compound & case & theory & remark & result \\
\hline
gas-phase oxidative addition Ir(acac)(CO)2 + N2H4 → Ir(acac)(NH2)2(CO)2 & acac: acetylacetonate & ωB97X-D3(BJ) & - & Hirshfeld atomic charge on iridium in reactant 1 0.09 e; interatomic distance of the second reactant's N–N bond involved in the reaction 1.42 angstrom; Mayer bond order of the reacting N–N bond in the second reactant 1.08; q(N) (Hirshfeld, reacting atom of reactant 2) -0.23 e \\
the aqueous equilibrium [Fe(H2O)6]³⁺ + H2NSO3⁻ ⇌ [Fe(H2NSO3)(H2O)5]²⁺ + H2O & ligand, in any protonation state: sulfamate & r²SCAN-D4/SMD//B3LYP-D4 with no outer waters & the same calculation in ωB97M-V/SMD missed its lab check; the method's mean absolute error on like measurements is 8.8 log units & log₁₀ K_bind (25 °C) 7.1 \\
gaseous bis(pentamethylcyclopentadienyl)strontium (Sr(C5Me5)2) & C atom (bonded to 3 C and Sr; one of 10 alike), one molecule in free space & PBEsol ΔSCF on r²SCAN+rVV10 geometries & its lab check passed, but lacked some of these elements & C 1s photoelectron peak position on a vacuum-referenced binding-energy scale calibrated with one experimental line 288.94 eV; XPS chemical shift of C 1s vs. C bonded to 4 H in CH4(g) -1.90 eV \\
amorphous InGaZnO4 of low density (5.24 g/cm³) & O atom (bonded to 2 In and 1 Ga; 2.74 Å from the defect) at an O vacancy (charge +2; the missing O was bonded to 2 In and 1 Ga; nearest metals In at 2.4 Å, Ga at 2.5 Å, In at 2.6 Å, Ga at 3.2 Å and In at 3.4 Å) & LAK on r²SCAN geometries & such values missed their lab check; a learned potential made the glass & C_Q(¹⁷O) 4.07 MHz \\
the gas-phase dissociative ionization e⁻ + AlF3(thf) → AlF2(thf)⁺ + F + 2 e⁻ & thf: tetrahydrofuran & B2GP-PLYP-D3(BJ)//ωB97X-D3(BJ) & not checked against measurements & 0 K thermochemical threshold energy 12.83 eV \\
bare Mo(110) versus amorphous Ta2O5 with 4.7 OH per nm² & initial uptake of MoCl5 after the inhibitor aniline (100 Pa; a layer with a one-molecule gap in each cell wherever it stays), precursor at 10 Pa & transition-state theory on rev-vdW-DF2//r²SCAN+rVV10 (no better than guessing on published processes) & this method missed its lab check on sticking probabilities; first steps on ideal surfaces, not a film's selectivity; one patch of a glass that a learned potential made; the limits are for a further step that takes 1 s or no time; the slab has a lower form; this approach missed its lab check on selectivity; uptake on Mo(110) may be too high; uptake on Ta2O5 may be too low & lower limit of log10 of the uptake-rate ratio Mo(110)/Ta2O5 at 250 °C 4.4; upper limit of log10(R_Mo(110)/R_Ta2O5) for uptake at 250 °C 5.5 \\
rutile TiO2 with 4 Ti replaced by Si in a supercell of 8 formula units & Cm (No. 8), one SQS, σij = 0, ideal rutile frame with a ≤ b & DFT-LDA & not checked against measurements; undoped rutile TiO2 comes out much too soft; includes local shifts around the defects & avg. Ti polar shift ∥ a 0.052 angstrom; mean Ti polar displacement along the b axis 0.052 angstrom; average polar displacement of Ti along c 0.002 angstrom \\
first transition state in the aqueous cleavage of the Si-O bond of Si(OSiH3)2(CH3)-OSiH3 (a cluster model of a low-k organosilicate) by water (helped by NH3) & 3 further explicit waters, etchant at 1 mol/L, associative path; at this point: Si-O forms and H transfer & ωB97M-V/SMD//B3LYP-D4 & - & bond order (Wiberg) of the Si–O linkage to the departing fragment 0.68; IAO atomic charge at the Si centre 1.75 e; IAO atomic charge on the departing O atom -1.01 e; Wiberg index for the partially formed Si-O bond 0.41 \\